DFT results

Cl6 Cs2 Cu1 Ga1 in No. 164; PBE0; calculated smallest direct gap 3.472 eV
Ge2Si3C5 in P3m1, -1.5% biaxial strain in the (0001) plane; PBEsol; elastic strain energy 9.031 meV atom⁻¹; average in-plane stress (σ$_{xx}$ + σ$_{yy}$)/2 (tensile > 0) -8.778 GPa
Bi1 Ge2 V1 in No. 160; r2SCAN+rVV10 (remark: doubtful: it includes the strain energy of another functional's geometry); formation energy from the elements 0.27 eV/atom
Fe2 Th1 in No. 227; LDA; total magnetic moment per atom 1.02 μB per atom
ZnSn3O4, sheet; PW91; calculated band gap 2.51 eV
Co1 Ru1 Si2 V2 in No. 31; PBE; first-shell V bond distance (max.) 2.876 Å
Bi1 Br1 Sb1 in No. 8; PBE+D3(BJ); mass density 7.103 g/cm^3; mean NN distance 2.823 Å; length of lattice vector a 19.05 Å; b 4.234 Å; unit-cell edge length c 12.52 Å; angle β between the conventional lattice vectors a and c 130.5 deg
Ag3 Ta1 Ti2 in No. 123; LDA; mass density 10.41 g/cm^3; mean NN distance 2.748 Å; length of lattice vector a 2.748 Å; unit-cell edge length c 12.68 Å; average Ag-site bond length (first coordination sphere) 2.945 Å